PBE predicts that CrWNb2N4 (Fmm2, No. 42) has a density of states within about 0.4 eV of the Fermi level of 0.298 states/eV per atom, a spin polarisation near the Fermi level of 40.05 % and a largest spin moment on one atom of 1.710 μB. PBE gives ZrNbGe2O8 (P-4m2, No. 115) (at 3 GPa) (remark: doubtful) a density of states within about 0.4 eV of the Fermi level of 0.175 states/eV per atom. rSCAN gives WTi2Ta3N6 (P3, No. 143) (+1.2% biaxial strain in the (0001) plane) a density of states within about 0.4 eV of the Fermi level of 0.138 states/eV per atom. PBE predicts that MoZrSi4 (P2, No. 3) (+0.8% uniaxial strain along [001]) has a density of states within about 0.4 eV of the Fermi level of 0.316 states/eV per atom, an energy relative to the unstrained cell of 0.704 meV/atom and a uniaxial stress, positive in tension of 1.921 GPa. rev-vdW-DF2 predicts that NbZrN2 (P-1, No. 2) has a density of states within about 0.4 eV of the Fermi level of 0.364 states/eV per atom. RPBE gives SnNiSe (P213, No. 198) a density of states within about 0.4 eV of the Fermi level of 0.353 states/eV per atom. r2SCAN+rVV10 gives Mo2WNbSe8 (P-6m2, No. 187) (-0.75% uniaxial strain along [1-100]) a density of states within about 0.4 eV of the Fermi level of 0.225 states/eV per atom. LDA predicts that tantalum ditelluride (Pa-3, No. 205) has a density of states within about 0.4 eV of the Fermi level of 1.181 states/eV per atom. PBEsol gives ZnMn2S3 (C2/c, No. 15) (remark: not the ground state) a density of states within about 0.4 eV of the Fermi level of 0.505 states/eV per atom, a spin polarisation near the Fermi level of -20.91 %, a largest spin moment on one atom of 3.848 μB and an energy relative to the Immm order of -0.598 meV/atom. PBEsol gives NbVTaCN2 (Amm2, No. 38) (-1.5% biaxial strain in the (010) plane) a density of states within about 0.4 eV of the Fermi level of 0.318 states/eV per atom, an energy relative to the unstrained cell of 9.268 meV/atom and a mean in-plane stress, positive in tension of -9.142 GPa. SCAN gives CoIn3 (P42/mnm) a density of states within about 0.4 eV of the Fermi level of 0.395 states/eV per atom. PBE predicts that Mn2FeTe3 (R-3c) has a density of states within about 0.4 eV of the Fermi level of 1.014 states/eV per atom, a spin polarisation near the Fermi level of -39.32 % and a largest spin moment on one atom of 3.319 μB. r²SCAN gives ReMoW2S8 (P3m1, No. 156) (at 8 GPa) a density of states within about 0.4 eV of the Fermi level of 0.216 states/eV per atom. SCAN predicts that SbGaAs2 (Cm) has a density of states within about 0.4 eV of the Fermi level of 0.266 states/eV per atom. r²SCAN predicts that mercury (P6/mmm, No. 191) has a density of states within about 0.4 eV of the Fermi level of 0.147 states/eV per atom. PBEsol gives Al5Nb (P6322, No. 182) (remark: doubtful) a density of states within about 0.4 eV of the Fermi level of 0.498 states/eV per atom. optB88-vdW gives TaVN2 (P3m1) a density of states within about 0.4 eV of the Fermi level of 0.574 states/eV per atom. PBE gives GeSi5C5Sn (Pm, No. 6) a density of states within about 0.4 eV of the Fermi level of 0.111 states/eV per atom. PBEsol predicts that Mo3ReSe8 (Pmm2) has a density of states within about 0.4 eV of the Fermi level of 0.251 states/eV per atom. optB86b-vdW predicts that In9Co2K (P6/mmm, No. 191) has a density of states within about 0.4 eV of the Fermi level of 0.352 states/eV per atom. AM05 predicts that Sn2Cu3Li (P-3m1, No. 164) has a density of states within about 0.4 eV of the Fermi level of 0.352 states/eV per atom. PBEsol gives lithium iron nitride (Ibam, No. 72) (-0.5% uniaxial strain along [010]) a density of states within about 0.4 eV of the Fermi level of 0.377 states/eV per atom, a spin polarisation near the Fermi level of -30.29 %, a largest spin moment on one atom of 0.570 μB, an energy relative to the unstrained cell of 0.255 meV/atom and a uniaxial stress, positive in tension of -1.219 GPa. PBE predicts that NbTaHfN3 (Cm, No. 8) (+1.12% shear strain between [001] and [010]) has a density of states within about 0.4 eV of the Fermi level of 0.321 states/eV per atom, an energy relative to the unstrained cell of 0.720 meV/atom and a shear stress of 1.872 GPa. vdW-DF-cx gives Ti6ZrN7 (C2/m, No. 12) (-1.6% biaxial strain in the (001) plane) a density of states within about 0.4 eV of the Fermi level of 0.403 states/eV per atom.